PET-MAD, by heating in classical dynamics run on Ta2InS4 in Imm2, temperature: 1200 finished: first structural phase transition temperature (change in average-structure symmetry, MD with a universal MLIP) = 488 K
r²SCAN+rVV10 run on AlLiNa2F6 in Ibca (remark: without LO-TO splitting) finished: highest Γ-point phonon frequency = 644 cm^-1
r²SCAN, averaged at 300 K run on Mn2SeS in P63/mmc finished: ⟨mh*⟩ = 0.55 m_e
HSE06 run on Sc2Ca3Si3O12 garnet finished: computed Eg = 6.0 eV
r²SCAN run on BiSr in P6_3/mmc finished: optical transmission window width above the lowest-energy plasmon = 0.00 eV, photon-energy span of the hyperbolic band = 1.50 eV, chroma √(a*² + b*²) = 6, lightness L* = 68, CIELAB red–green component = -2, b* color value (+ yellow, − blue) = -6
HSE06 run on K2PdC4N4 in P-1 finished: ΔHf = -0.1 eV per atom
r²SCAN run on RbAuS in Cmcm finished: static dielectric constant ε0 = 8
r²SCAN run on NbCsF6 in R-3 finished: highest Γ-point phonon frequency without LO–TO splitting = 667 cm^-1, position of the strongest Raman peak between 120 and 400 cm⁻¹ = 271 cm^-1, dS/dΩ of the strongest Raman line within 120–400 cm⁻¹ = 34.1 10⁻⁹ per cm and steradian, Raman efficiency summed over all non-longitudinal modes between 120 and 400 cm⁻¹ = 55.9 10⁻⁹ per cm and steradian, Raman area ratio A_peak/A_total (strongest peak within 120–400 cm⁻¹ over full spectrum) = 26 %
r²SCAN run on SnSrP(001) slab in P4/nmm finished: surface energy γ = 0.4 J/m²
r²SCAN run on Hf2CaSeS3 in Pm finished: calculated density = 6.17 g/cm^3, energy relative to competing phases = 63 meV per atom, cohesive energy of the solid = 5.60 eV per atom, DOS at EF = 0.33 per eV per atom
r²SCAN+rVV10 run on KGeAs in P6_3mc finished: hole effective mass in the heaviest direction = 1.52 m_e, vertical energy spacing from the valence band edge to the next band below = 0.97 eV, minimum interband spacing to the next-higher band over near-edge electron states = 0.47 eV, smallest energy separation to the next band among states near the valence band maximum = 0.80 eV, larger of the average electron and hole effective masses = 0.37 m_e, electron–hole directional contrast = 16.5
PBEsol run on Ti3ZrAs2 in I4/mmm finished: mean atomic volume = 16 Å³/atom
a learned potential, quasi-harmonic to first order, on a structure that the potential relaxed and DFT didn't run on Rh7Li4P6 in Im-3m finished: average linear thermal expansion coefficient at room temperature (machine-learning potential) = 8.2 ×10⁻⁶ K⁻¹, mean linear thermal expansion coefficient from 300 to 1000 K predicted by a machine-learning potential = 9.1 ×10⁻⁶ K⁻¹, MLIP-predicted mode-averaged Gruneisen parameter at room temperature = 1.48, thermal pressure coefficient αK_T at room temperature (MLIP) = 4.00 MPa/K, axial thermal expansivity along a at room temperature using a machine-learned force field = 8.2 ×10⁻⁶ K⁻¹, b-axis CTE at room temperature (ML potential) = 8.2 ×10⁻⁶ K⁻¹
HSE06 run on AuPO4 in C2/c finished: computed Eg = 3.5 eV
Boltzmann transport at a constant relaxation time (r²SCAN's bands fitted to HSE06's, with spin-orbit coupling) run on PbTe in R-3m, temperature: 600, bands: hse06, doping: 20 finished: Seebeck coefficient at 600 K and an electron concentration of 10²⁰ cm⁻³ in the constant relaxation time approximation = -112 μV/K, electron conductivity effective mass m*c (n = 10²⁰ cm⁻³, T = 600 K) = 0.19 m_e, complexity factor Nv*K* at an electron doping level of 10²⁰ cm⁻³ and T = 600 K = 3.5, n-type PF_max (600 K, τ = 10 fs) = 18.2 μW/(cm K²), maximum n-type power factor along the best axis at 600 K (τ = 10 fs) = 21.3 μW/(cm K²), n-type PF_best/PF_worst at 600 K and the optimal doping for the best axis = 1.3
r²SCAN run on orthorhombic perovskite OsSrO3 finished: ratio of the two largest principal plasma energies (smaller/larger) = 0.95, redness minus yellowness (a* − b*) = -2
r²SCAN run on SnPt2Mg2Sb in R3m finished: mean atomic volume = 21 Å³/atom
PBEsol run on CoBaNaH6 in F-43m finished: ΔHf = -0.4 eV per atom
an optimally tuned hybrid (PBE-based, with a spin-orbit correction) run on demicheleite-(Cl) (BiSCl) finished: computed direct–fundamental bandgap difference (optimally tuned hybrid functional) = 0.09 eV
r²SCAN run on Sn6YLa in Fm-3m finished: r2SCAN logarithmically averaged phonon energy ħω_log = 7.9 meV, λL (clean limit) = 41 nm, ξ_clean (r²SCAN) = 92 nm, superconducting gap variation over the Fermi surface (r2SCAN) = 19 %, λ⟨ω²⟩ (r2SCAN) = 93 meV²
r²SCAN run on Cu2CaTe2 in P-3m1 finished: calculated density = 5.89 g/cm^3, energy relative to competing phases = 84 meV per atom, cohesive energy of the solid = 3.61 eV per atom
r²SCAN+rVV10, from the optical spectrum run on LuTe2 in Immm finished: free-carrier plasma frequency ωp = 3.91 eV
a learned potential, harmonic, on a structure that the potential relaxed and DFT didn't run on IrSi2 in Fm-3m finished: wavenumber of the lowest-lying q = 0 optical phonon computed with an ML potential (negative for an unstable mode) = 273 cm^-1, highest Γ-point phonon frequency without LO-TO splitting (machine-learning potential) = 319 cm^-1, lowest phonon frequency at cell-doubling wavevectors from a machine-learning potential (negative if imaginary) = 56 cm^-1, wavenumber of the largest imaginary mode from a machine-learned force field (written as negative, 0 if absent) = 0 cm^-1, highest phonon frequency from a machine-learned interatomic potential = 372 cm^-1, average phonon frequency from a machine-learning interatomic potential = 240 cm^-1
r²SCAN+rVV10 run on TlNa2As5S9 in P1 finished: calculated density = 3.66 g/cm^3, cohesive energy of the solid = 3.24 eV per atom
r²SCAN run on Zn9Cu6Ca2Ba in P6/mmm finished: mean atomic volume = 17 Å³/atom
r²SCAN+rVV10 run on wadeite-type K2Si4O9 finished: static dielectric constant ε0 = 7
r²SCAN run on Sn2ZnIr2Ti2 in P-4m2 finished: computed Kane energy parameter of the lowest vertical band-to-band transition = 0.00 eV
PBEsol, for the best-conducting or the mean polarisation run on NiCaSr2Si in P-6m2, wavelength: 633, thickness: 10 finished: Epl of the lowest plasmon mode (best-conducting or average polarization) = 5.24 eV
r²SCAN run on ScWTcOs in P4/nmm finished: net magnetic moment μ = 0.0 μB/atom
r²SCAN run on CuScAsBr in P-3m1 finished: computed hydrostatic band-gap deformation potential (∂Eg/∂ ln V) = 1.10 eV, computed volume deformation potential of the minimum direct band gap = 0.45 eV
r²SCAN run on In3Cu3Se4Br4 in P-4 finished: mean atomic volume = 28 Å³/atom
r²SCAN+rVV10 run on K3Be2F7 in P21212, no spin finished: ΔHf = -3.3 eV per atom